At the HSE06+D3 level, monoclinic CCuNO (space group P2₁/m) (+1.5% biaxial strain in the (001) plane, other dimensions held) shows a ⟨d_NN⟩ of 1.357 Å, a shortest O nearest-neighbour distance of 1.178 Å and a maximum distance from O to its first-shell neighbors of 1.178 Å.
According to r2SCAN, tetragonal IrO₄W (space group I4₁md) (-0.8% uniaxial strain along [100]) has a lattice parameter c of 6.349 Å, a calculated density of 10.94 g/cm³, a ⟨d_NN⟩ of 1.959 Å, a shortest Ir nearest-neighbour distance of 2.009 Å, a maximum distance from Ir to its first-shell neighbors of 2.071 Å and an avg. transverse strain ε_T of 0.163 %.
According to PBEsol, orthorhombic Ga₅Ru₂Sr (space group Immm) has a lowest q = 0 optical phonon frequency ν_opt (minus sign if imaginary) of 26.67 cm-1.
At the PBEsol level, orthorhombic Al₆TaV (space group Cmmm) (-1% biaxial strain in the (010) plane) shows a DOS near E_F (about ±0.4 eV) of 0.244 states/eV per atom, a strain energy of 3.328 meV per atom and an average of the two in-plane principal stresses (tension taken as positive) of -3.559 GPa.
According to HSE06, TiGa7 (space group Fm-3m) has a bulk modulus of 78 GPa.
According to RPA@r²SCAN, tetragonal CaNPb₂Sb (space group P4/mmm) has a formation enthalpy of -0.11 eV per atom.
According to mTASK, rhombohedral AgAu₂In₂Sn (space group R3m) has a DOS near E_F (about ±0.2 eV) of 0.315 states/eV per atom.
At the rVV10 level, orthorhombic Al₂As₃N₃P₄ (space group Amm2) shows a formation enthalpy of 0.12 eV per atom.
According to LDA, monoclinic Bi₅Ir₂O₁₂ (space group C2/m) (+0.75% shear strain between [001] and [010]) has a DOS near E_F (about ±0.4 eV) of 0.324 states/eV per atom.
According to PET-OMat-S (machine-learned potential), tetragonal CuMgSe₄Zn₂ (space group I4̄2m) has a volume of 23.7 Å³ per atom.
According to PBEsol, Sn4Ge2Se3Te3 (space group P2/m) (+1% biaxial strain in the (001) plane, other dimensions held) has a strain energy of 1.822 meV per atom and an average of the two in-plane principal stresses (tension taken as positive) of 1.141 GPa.
According to LAK, cubic Ba₂IrPtSe₆ (space group Fm3̄m) has a calculated band gap of 0.00 eV.
At the OFR2 level, V3MnSe8 (space group R-3m) (remark: not the ground state) shows a net spin moment of 0.52 Bohr magnetons per atom.
At the r2SCAN level, Sr2Pd2SiGe5 (space group Amm2) shows a DOS near E_F (about ±0.2 eV) of 0.344 states/eV per atom.
According to PBEsol, orthorhombic Co₅MoPtTi (space group Pmm2) has a DOS near E_F (about ±0.2 eV) of 0.909 states/eV per atom, a G_VRH of 152.8 GPa, a VRH-averaged elastic modulus E of 385.2 GPa, a Poisson's ratio ν_H in the Hill approximation of 0.260, a polycrystalline P-wave velocity of 6.477 km s⁻¹ and a transverse acoustic velocity v_T in polycrystalline form of 3.688 km s⁻¹.
According to AM05, Ba2SnSb2 (space group Immm) (remark: doubtful: it includes the strain energy of another functional's geometry) has a formation enthalpy of -0.80 eV per atom.
At the SevenNet-0 (machine-learned potential) level, monoclinic F₃Ga₄P₃ (space group Cm) shows a formation enthalpy of -1.14 eV per atom.
According to PBEsol, orthorhombic Cd₄La₃Pd₄ (space group Immm) has a bulk modulus of 86 GPa.
According to r2SCAN, monoclinic Ca₂MnO₆Sb (space group C2/m) (remark: not the ground state) has a volume of 11.8 Å³ per atom.
At the r2SCAN level, Sc2AlGaN4 (space group Pm) (at 20 GPa) shows a calculated band gap of 1.99 eV.
At the PBEsol level, orthorhombic Al₂CoO₈S (space group Cmmm) (-0.8% biaxial strain in the (001) plane) shows a volume of 8.4 Å³ per atom.
According to r²SCAN0, orthorhombic BeS₃TeZn₃ (space group Imm2) (Cm order with 42% unlike pairs) (remark: doubtful: it includes the strain energy of another functional's geometry) has a total-energy difference E − E(ordered R3m) of 10.24 meV per atom.
According to HSE06+D3, orthorhombic phosphorus trifluoride (PF₃) (space group Ama2) has a lattice constant a of 8.020 Å, a cell parameter along the b axis of 8.141 Å, a lattice parameter c of 4.468 Å, a calculated density of 2.003 g/cm³, a ⟨d_NN⟩ of 1.576 Å and a shortest P nearest-neighbour distance of 1.575 Å.
At the LDA level, CuNiAgIn (space group Pmm2) (on the lattice of CuAuAgIn) shows a DOS near E_F (about ±0.2 eV) of 0.510 states/eV per atom.
At the r2SCAN level, hexagonal HgZn₅ (space group P6̄2m) shows a volume of 15.9 Å³ per atom.
According to r2SCAN, Ba2FePbO6 (space group Fm-3m) (at 12 GPa) (remark: not the ground state) has a volume of 12.9 Å³ per atom.
According to BLYP, tetragonal Al₅Ir₂Ta (space group I4/mmm) has a DOS near E_F (about ±0.2 eV) of 0.148 states/eV per atom.
According to PET-MAD-S 1.6 (machine-learned potential), MgZn3Se2Te2 (space group Cmm2) has a G_VRH of 23.19 GPa, a VRH-averaged elastic modulus E of 60.07 GPa, a Poisson's ratio ν_H in the Hill approximation of 0.295, a polycrystalline P-wave velocity of 4.014 km s⁻¹, a transverse acoustic velocity v_T in polycrystalline form of 2.164 km s⁻¹ and a Debye temperature from elastic constants of 241.1 K.
According to vdW-DF2, NbVMo4 (space group P21/m) (+2.4% biaxial strain in the (001) plane) has a DOS near E_F (about ±0.4 eV) of 0.636 states/eV per atom.
At the HSE12s level, orthorhombic CuPtRhTi (space group Pmmm) (at 6 GPa) shows a DOS near E_F (about ±0.2 eV) of 0.148 states/eV per atom.
According to PBEsol, monoclinic AlO₈ScTa₂ (space group P2) has an average nearest-neighbor distance at the 6-coordinate Sc site of 2.086 Å.
According to PET-OMat-S (machine-learned potential), D019 Ir₃W (+6.75% shear strain between [11-20] and [1-100]) has a strain energy of 44.15 meV per atom and a τ_shear of 14.84 GPa.